First-principles data

trigonal Sn3Ge11Si2 in P3m1, #156, neutral tin vacancy (site 2 of 3), calculated in a cell of 48 atoms by r²SCAN (remark: doubtful: the moment doesn't fit the electron count, so bands are partly filled on this k-mesh) -> total spin magnetic moment of the cell 0.889 μB, largest local spin magnetic moment μ_spin 0.195 μB
monoclinic TaSi2C3 in Cm, #8, neutral tantalum-on-silicon antisite (site 3 of 4), calculated in a cell of 36 atoms by r²SCAN -> average DOS within approximately ±0.4 eV of the Fermi level 0.219 states/eV per atom
breyite (CaSiO3), indium on the calcium site (site 3 of 3), 1 of 6 replaced by r²SCAN -> energy of substitution 5.3 eV
monoclinic Ge3BiGaTe6 in Cm, #8, neutral germanium vacancy (site 2 of 3), calculated in a cell of 33 atoms by r²SCAN -> average DOS within approximately ±0.4 eV of the Fermi level 0.315 states/eV per atom
Ag4AlGa in P321 by r2SCAN-L (remark: doubtful: it includes the strain energy of another functional's geometry) -> mixing energy relative to Ag2Al and Ag2Ga in the P-62m structure 2.214 meV atom⁻¹
AgAlO2 in P63/mmc, V substituting for Ag, 1 in 8 by r²SCAN -> energy of substitution 0.1 eV
orthorhombic IrRh2Al4 in Cmmm, #65 by r²SCAN -> Debye temperature from elastic constants 449.6 K
Ag4Al3 in R3, neutral Al vacancy, 28-atom cell by r²SCAN -> average DOS within approximately ±0.4 eV of the Fermi level 0.266 states/eV per atom
monoclinic Ca3Mg2NbO6 in C2, #5 by OFR2 -> calculated E_gap 0.0 eV
rhombohedral Co3NiO8 in R-3m, #166, 2D slab, 2 monolayers by r2SCAN-L -> calculated E_gap 0.0 eV
triclinic In5AlN5As in P1, #1, neutral indium vacancy (site 3 of 5), calculated in a cell of 24 atoms by r2SCAN+D3(BJ) (remark: doubtful: a missing or small moment may come from starting with too little spin, or none) -> average DOS within approximately ±0.4 eV of the Fermi level 0.321 states/eV per atom
RbKMgH4 in I4mm by PBEsol -> unit-cell parameter a 4.054 Å, c-axis length 13.77 Å
rhombohedral SnS2 in R-3m, #166, 2D slab, 3 monolayers by HSE06+D3 -> calculated lowest direct bandgap 2.691 eV, reciprocal of the direction-averaged inverse hole effective mass 0.502 m0 [lab value: bulk SnS2 (CdI2 type (C6), P-3m1): smallest direct gap = 2.88 eV (direct transition, optical absorption)]
PtCuZn3 in C2/c, Au substituting for Cu, 1 in 6 by PET-OMAD-S (machine-learned potential) -> energy of substitution -0.1 eV
tetragonal InGaAs2 in P-4m2, #115 by HISS -> calculated E_gap 1.0 eV [lab value: Ga0.5In0.5As (alloy): band gap = 0.8 eV (polycrystal, 100 K, direct, n = 5e16 to 2.5e18 cm-3, photoconductivity)]
BeCdO2 in I-42d, (110) surface, 4.9 Å film by HSE06 -> mean NN distance 1.689 Å, geometric slab thickness excluding atomic radii 3.729 Å, minimum nearest-neighbour distance 1.530 Å
trigonal IrPd2Te6 in P-31m, #162, neutral palladium vacancy, calculated in a cell of 27 atoms by r2SCAN+SOC -> average DOS within approximately ±0.4 eV of the Fermi level 0.383 states/eV per atom
rhombohedral Bi2Te3 in R-3m, #166, tantalum on the bismuth site, 1 of 14 replaced by r²SCAN -> total spin magnetic moment of the cell 2 μB, largest local spin magnetic moment μ_spin 1.182 μB
Ca5ZnIn4 in P4/mmm, (110) surface, 5.3 Å film by HSE06 -> calculated E_gap 0.0 eV
Cu6InO8 in Fm-3m, Cd substituting for In, 1 in 4 by r2SCAN+rVV10 -> energy of substitution 2.2 eV
tetragonal Y8InSe4 in I4/m, #87, (1 0 1) slab, 3.8 Å thick film by PBEsol -> calculated E_gap 0.0 eV
Pd4Si, (101)-oriented film, t ≈ 9 Å, outermost Pd atoms replaced with Au by HSE06 -> average DOS within approximately ±0.2 eV of the Fermi level 0.277 states/eV per atom
monoclinic Hf4NO in P21/c, #14, (1 1 0) slab, 9.3 Å thick film by HISS -> workfunction 3.1 eV
monoclinic CaNb2O6 in C2/m, #12, (0 1 0) slab, 3.8 Å thick film by MACE-MPA-0 (machine-learned potential) -> surface formation energy 0.7 J/m^2
PbO2 in C2/m, (110) surface, 8.8 Å film by r2SCAN+rVV10 -> ionization energy 7.1 eV
monoclinic Ca2Zn3In in Cm, #8, mercury on the indium site, 1 of 4 replaced by HISS -> average DOS within approximately ±0.4 eV of the Fermi level 0.384 states/eV per atom
NaTaN2 in I-42d, (110) surface, 15.0 Å film by HISS -> calculated E_gap 2.4 eV
cubic ScHfRhZn in F-43m, #216, neutral zinc vacancy, calculated in a cell of 32 atoms by HSE06 -> average DOS within approximately ±0.4 eV of the Fermi level 0.446 states/eV per atom
tetragonal Fe2PtNi2 in P4mm, #99 by r²SCAN -> average DOS within approximately ±0.4 eV of the Fermi level 0.784 states/eV per atom, spin polarisation near the Fermi level -56.76 %, largest local spin magnetic moment μ_spin 3.205 μB
La6Ir2CoAu in R3, Ag substituting for Ir (next to 1 Au and 6 La), 1 in 6 by PBEsol -> average DOS within approximately ±0.4 eV of the Fermi level 0.883 states/eV per atom
cubic HfIr2Zn in Fm-3m, #225, (1 1 0) slab, 6.6 Å thick film by r²SCAN -> mean NN distance 2.641 Å, geometric slab thickness excluding atomic radii 4.987 Å, minimum nearest-neighbour distance 2.585 Å
rhombohedral CsPbAs in R3m, #160 by r2SCAN+rVV10 -> formation enthalpy -0.5 eV atom⁻¹